1. Si(110) with adsorbed H covering the rest of the surface, band of the antisymmetric Si-H stretch of SiH3 bonded to Si (one mode per cell) at the reacting site after the step SiH3Cl(g) → SiH3* + Cl* (at two bonded surface atoms (bare Si and bare Si)), 1.3 nm² cell: DFT-PBEsol (remark: the product may have lower forms) harmonic wavenumber 2146 cm-1